Calculated properties

r2SCAN meta-GGA gives intermetallic LaAgInGa (F$\bar{4}$3m, #216) a computed E$_g$ of 0.00 eV.
DFT-LDA predicts that a neutral antimony antisite on the tellurium site (SbTe) (site 2 of 3) in SbSc$_5$Te$_5$ (P$\bar{1}$, #2) (periodic cell with 33 atoms) has a density of electronic states g(E) within roughly 0.4 eV on either side of the Fermi level of 0.414 states/eV per atom.
DFT (PBEsol) predicts that intermetallic Mg$_3$WRh$_4$ (I4/mmm, #139) (remark: without LO-TO splitting) has a highest-frequency Γ mode without LO–TO splitting of 352 cm-1.
r2SCAN meta-GGA predicts that a hydrogen dopant on an oxygen site (HO) (3-fold site) in FO$_3$SeY (P2$_1$/c, #14) (substituted fraction x = 1/12) has a net μ$_{spin}$ per cell of 1 Bohr magnetons.
HSE06 hybrid DFT predicts that a neutral missing strontium atom (VSr) in intermetallic SrCa$_4$Ag$_2$ (P2$_1$/m, #11) (pure-element reservoirs, 28-atom supercell) (remark: doubtful: it includes the strain energy of another functional's geometry) has an E$_f$ of 1.29 eV.
r2SCAN meta-GGA gives a (11$\bar{2}$0) slab of cobalt nickel silicide (Co$_2$NiSi$_3$) (~8 Å slab cut parallel to {110} of the cubic parent structure, with Pd occupying the outermost Co sites) a density of electronic states g(E) within roughly 0.2 eV on either side of the Fermi level of 0.385 states/eV per atom.
HSE06 hybrid DFT gives a neutral missing indium atom (VIn) (site 3 of 4) in scandium indium gallium nitride (ScIn$_4$GaN$_6$) (Cm, #8) (periodic cell with 36 atoms) a net μ$_{spin}$ per cell of 3 Bohr magnetons and a maximum atom-resolved spin moment of 0.726 Bohr magnetons.
r2SCAN meta-GGA gives Ti substituting for V (site 1 of 5) in V11Ru (C2/m) (1 in 22) a density of electronic states g(E) within roughly 0.4 eV on either side of the Fermi level of 1.327 states/eV per atom.
LAK gives intermetallic Y$_3$Ir$_2$NiAl$_3$ (P31m, #157) a density of electronic states g(E) within roughly 0.4 eV on either side of the Fermi level of 0.558 states/eV per atom.
r2SCAN meta-GGA gives the (001) surface of AgNiO2 (C2/c) (5.0 Å film) a maximum atom-resolved spin moment of 0.881 Bohr magnetons.
PET-MAD-S 1.6 (machine-learned potential) predicts that magnesium mercury zinc telluride (Mg$_2$HgZnTe$_4$) (P3m1, #156) has a cell volume per atom of 32.9 Å3/atom.
LAK gives calcium magnesium hafnium nitride (CaMg$_2$Hf$_9$N$_3$) (P$\bar{3}$m1, #164) (remark: doubtful: it includes the strain energy of another functional's geometry) a mixing enthalpy with respect to Pm$\bar{3}$m MgHf$_3$N and Pm$\bar{3}$m CaHf$_3$N of 14.60 meV atom⁻¹.